Simulation summary

Calculations on the RuH2* + H* → RuH* + H2* step on the (0001) surface of Ru with r2SCAN+rVV10//rev-vdW-DF2 (remark: the same calculation in rev-vdW-DF2 missed its lab check) yield an activation barrier from the separately adsorbed reactants of 1.11 eV.
With rev-vdW-DF2, we obtain for the reaction acac* + O* → CH3C(O)CC(CH3)O* + OH* on Mo(110) (acac: acetylacetonate) (remark: this method missed its lab check) an activation barrier from the separately adsorbed reactants of 1.54 eV.